Se4SrY2 in Fd-3m, cubic / r2SCAN meta-GGA / static dielectric constant: 12
SrCO3 in R3m, +2% uniaxial strain along [1-100], other dimensions held / r2SCAN meta-GGA / static dielectric constant: 8; vs observed: unstrained SrCO3 (strontianite): static permittivity 8.85 (at 167 kHz)
AsO5Ta in P4/nmm, tetragonal / r2SCAN meta-GGA / static dielectric constant: 15
Br2Cl4InLiNa2 in P1, triclinic / DFT (PBEsol) / static dielectric constant: 7
MgSe3Te2Zn4 in Cm, monoclinic, biaxially strained by -1% in the (001) plane / DFT (PBEsol) (remark: doubtful) / static dielectric constant: 10
GeLu2MgO6 in R3, rhombohedral, ε_biax = +2.4% in the (0001) plane, all other strains zero / DFT (PBEsol) / static dielectric constant: 16
Br4I2IrLiRb2 in C2/m, monoclinic / r2SCAN meta-GGA / static dielectric constant: 8
CsHNaP in P3m1, trigonal, P = 2 GPa / DFT (PBEsol) / static dielectric constant: 10
zincblende MgTe / DFT (PBEsol) / static dielectric constant: 8; vs observed: MgTe (β, wurtzite, P63mc): static permittivity 6.1
CsRbBr2F2 in I4mm, at 2 GPa / DFT (PBEsol) / static dielectric constant: 8
CuK4RbSb2 in R-3m, rhombohedral / DFT (PBEsol) (remark: doubtful) / static dielectric constant: 14
CaO3 in Aea2, orthorhombic / r2SCAN meta-GGA / static dielectric constant: 9
Ca2Hf3O8 in C2/m, monoclinic / r2SCAN meta-GGA / static dielectric constant: 15
Ga2GeMgN4 in I-4, tetragonal / DFT (PBEsol) / static dielectric constant: 10
Br2ClILi4 in I-4, tetragonal / r2SCAN meta-GGA / static dielectric constant: 5
Br6CaIn2Pb in R3, rhombohedral, -1.5% [0001] uniaxial strain / r2SCAN meta-GGA / static dielectric constant: 18
Li3AgBr3I in Cm / r2SCAN meta-GGA / static dielectric constant: 5
HORb in Cmc21, orthorhombic / DFT (PBEsol) / static dielectric constant: 9
Rb2S4ScY in P-3m1, trigonal / r2SCAN meta-GGA / static dielectric constant: 12
Li3NaSe4Sr2 in Cm, monoclinic / r2SCAN meta-GGA / static dielectric constant: 9
AlIn2O9Y3 in Cc, monoclinic / DFT (PBEsol) / static dielectric constant: 13
AuCl2IK2Rb2 in P2/m, monoclinic / r2SCAN meta-GGA / static dielectric constant: 6
As3Be4Na4P in Imm2, orthorhombic / r2SCAN meta-GGA / static dielectric constant: 11
Ca4I5P in C2/m, monoclinic / DFT (PBEsol) / static dielectric constant: 9